Calculated properties

[rev-vdW-DF2] Si(100)-(2×1), with one H on each dimer atom, band of the N-C stretch of CH2 bonded to C and N (mixed with the N-C stretch of CH3 bonded to N; one mode per cell) at the reacting site after the step Si-H* + Hf(NEtMe)4 → Si-NEtMe* + HfH(NEtMe)3, 1.2 nm² cell (remark: the product may have lower forms): d_avg of the bonds involved in the stretching mode = 1.464 Å
[r2SCAN+rVV10] bare (0001) surface of α-Al2O3, band of the antisymmetric C-H stretch of CH3 bonded to Si (5 modes per cell) at the reacting site after the step SiMe3Cl → SiMe3* + Cl*, 1.4 nm² cell (remark: other bonds also changed, which the equation doesn't show; the product may have lower forms): d_avg of the bonds involved in the stretching mode = 1.093 Å, interatomic force constant along the bond axis, from the Cartesian Hessian = 30.5 eV/Å²
[rev-vdW-DF2] pristine Mo(110), band of the symmetric Mo-Si stretch of SiH bonded to four Mo (one mode per cell) at the reacting site after the step SiH3* → SiH2* + H* (earlier: SiH4 dissociates at its bond to H), 1.1 nm² cell (remark: the product may have lower forms): d_avg of the bonds involved in the stretching mode = 2.610 Å
[r2SCAN+rVV10] zinc-blende ZnS(110), with one H2S for each top Zn, a third of them split into SH and H, band of the Mo-O stretch of O bonded to Mo (the lower in wavenumber of 2 such; one mode per cell) at the reacting site after the step S-H* + MoO2Cl2 → S-MoO2Cl* + HCl, 1.2 nm² cell (remark: the product may have lower forms): d_avg of the bonds involved in the stretching mode = 1.709 Å, interatomic force constant along the bond axis, from the Cartesian Hessian = 43.9 eV/Å²
[rev-vdW-DF2] Q³ α-cristobalite SiO2(101) surface (4.9 SiOH nm⁻²), band of the O-H stretch of OH bonded to Si (one mode per cell) at the reacting site before the step O-SiMe3* + GaMe3 → O-GaMe2* + SiMe4 (earlier: SiMe3(NMe2) binds at O-H and loses NMe2 as HNMe2), 1.6 nm² cell: d_avg of the bonds involved in the stretching mode = 0.974 Å
[GGA-PBEsol] hydroxylated monoclinic HfO2(-111), with 2.3 terminal OH and 2.3 bridging OH per nm², band of the antisymmetric C-F stretch of CF bonded to C and two F (the higher in wavenumber of 2 such; one mode per cell) at the reacting site after the step OH* + CF3COOH → O2CCF3* + H2O, 1.3 nm² cell (remark: the product may have lower forms): d_avg of the bonds involved in the stretching mode = 1.335 Å
[GGA-PBEsol] pristine Rh(111), band of the O-H stretch of OH bonded to three Rh (one mode per cell) at the reacting site after the step H2O → OH* + H* (H2O dissociates at a bond to H), 1.0 nm² cell (remark: the product may have lower forms): d_avg of the bonds involved in the stretching mode = 0.974 Å
[r2SCAN+rVV10] (2×2)-O/Ru(0001), 0.25 ML in hcp hollow sites, band of the antisymmetric Ru-C stretch of CH bonded to two C and Ru (mixed with the skeletal bend at CH bonded to two C and Ru; 2 modes per cell) at the reacting site after the step RuCp2 → Ru(C5H5)* + C5H5*, 1.0 nm² cell (remark: the product may have lower forms): d_avg of the bonds involved in the stretching mode = 2.178 Å, interatomic force constant along the bond axis, from the Cartesian Hessian = 5.9 eV/Å², relative contribution of the named vibration to the band = 66 %
[GGA-PBEsol] pristine β-Ga2O3(010), band of the antisymmetric C-H stretch of CH3 bonded to Si (4 modes per cell) at the reacting site after the step SiMe3(NMe2) → SiMe3* + NMe2*, 1.4 nm² cell (remark: the product may have lower forms): d_avg of the bonds involved in the stretching mode = 1.104 Å
[r2SCAN+rVV10] β-Si3N4(0001) with 6.0 NH2 and 6.0 NH per nm², band of the N-H stretch of weakly hydrogen-bonded NH bonded to two Si (2 modes per cell) at the reacting site before the step N-H* + SiCl4 → N-SiCl3* + HCl, 1.5 nm² cell: d_avg of the bonds involved in the stretching mode = 1.021 Å, interatomic force constant along the bond axis, from the Cartesian Hessian = 38.1 eV/Å², length of the H···N hydrogen bond = 2.24 Å
[GGA-PBEsol] pristine Ir(111), band of the Ta-Cl stretch of Cl bonded to Ta (one mode per cell) at the reacting site after the step TaCl5 → TaCl4* + Cl*, 1.0 nm² cell (remark: the product may have lower forms): d_avg of the bonds involved in the stretching mode = 2.289 Å
[r2SCAN+rVV10] pristine Al(111), band of the symmetric Al-Si stretch of Si bonded to three Al and two C (mixed with the motion of the slab's own bonds; one mode per cell) at the reacting site after the step SiMe3* → SiMe2* + Me* (earlier: SiMe3(NMe2) dissociates at its bond to NMe2), 1.1 nm² cell (remark: the product may have lower forms): d_avg of the bonds involved in the stretching mode = 2.670 Å, interatomic force constant along the bond axis, from the Cartesian Hessian = 2.1 eV/Å², relative contribution of the named vibration to the band = 19 %
[GGA-PBEsol] amorphous InGaZnO4 with 6.9 OH/nm², band of the symmetric C-H stretch of CH2 bonded to C and Zn (one mode per cell) at the reacting site before the step O-H* + O-ZnEt* → (O)2Zn* + C2H6 (earlier: ZnEt2 binds at O-H and loses Et as C2H6), 1.2 nm² cell (remark: one small patch, and a learned potential made the glass): d_avg of the bonds involved in the stretching mode = 1.105 Å
[rev-vdW-DF2] Ge(100)-(2×1), with one OH and one H on each dimer, and every OH on the same side of the row, band of the Ge-O stretch of OH bonded to Ge (4 modes per cell) at the reacting site before the step O-H* + SiMe3(NMe2) → O-SiMe3* + HNMe2, 1.3 nm² cell: d_avg of the bonds involved in the stretching mode = 1.828 Å
[HSE06-D3(BJ)] pristine MgO(100), band of the antisymmetric N-C stretch of CH3 bonded to N (one mode per cell) at the reacting site after the step SiMe3(NMe2) → SiMe3* + NMe2*, 1.4 nm² cell (remark: the product may have lower forms): d_avg of the bonds involved in the stretching mode = 1.431 Å
[rev-vdW-DF2] hydroxylated hexagonal La2O3(0001) at a coverage of 10.0 OH per nm², band of the O-H stretch of hydrogen-bonded OH bonded to two La and Mo (one mode per cell) at the reacting site after the step O-H* + MoO2Cl2 → O-MoO2Cl* + HCl, 1.2 nm² cell (remark: one of several forms of this termination; the product may have lower forms): d_avg of the bonds involved in the stretching mode = 0.986 Å
[r2SCAN+rVV10] AlN(10-10) slab with a single H adsorbed on every top-layer N and a single NH2 on every top-layer Al, band of the Hf-N stretch of N bonded to two C and Hf (mixed with the rock of CH3 bonded to N; 2 modes per cell) at the reacting site after the step N-H* + Hf(NMe2)4 → N-Hf(NMe2)3* + HNMe2, 0.9 nm² cell (remark: the product may have lower forms): d_avg of the bonds involved in the stretching mode = 2.060 Å
[GGA-PBEsol] pristine W(110), band of the antisymmetric Mo-Cl stretch of Cl bonded to Mo and W (one mode per cell) at the reacting site before the step MoCl4* → MoCl3* + Cl* (earlier: MoCl5 dissociates at its bond to Cl), 1.1 nm² cell: d_avg of the bonds involved in the stretching mode = 2.413 Å
[GGA-PBEsol] hydroxylated m-ZrO2(001) with 7.5 bridging OH/nm², band of the symmetric Zr-O stretch of OH bonded to Hf and two Zr (one mode per cell) at the reacting site after the step O-H* + HfCl4 → O-HfCl3* + HCl, 1.1 nm² cell (remark: the product may have lower forms): d_avg of the bonds involved in the stretching mode = 2.264 Å
[r2SCAN+rVV10] bare Cu(111), band of the symmetric Ru-O stretch of O bonded to three Cu and Ru (mixed with the antisymmetric Cu-O stretch of O bonded to three Cu and Ru; one mode per cell) at the reacting site after the step RuO4 → RuO3* + O*, 0.9 nm² cell (remark: the product may have lower forms): d_avg of the bonds involved in the stretching mode = 1.892 Å, interatomic force constant along the bond axis, from the Cartesian Hessian = 13.1 eV/Å², relative contribution of the named vibration to the band = 57 %
[r2SCAN+rVV10] TiN(111) with a full layer of O on the sites of the next N layer and H on one O in three, band of the antisymmetric Ti-O stretch of OH bonded to three Ti (2 modes per cell) at the reacting site before the step O-H* + SiMe3(NMe2) → O-SiMe3* + HNMe2, 0.9 nm² cell (remark: an idealized termination): d_avg of the bonds involved in the stretching mode = 2.130 Å, interatomic force constant along the bond axis, from the Cartesian Hessian = 3.4 eV/Å²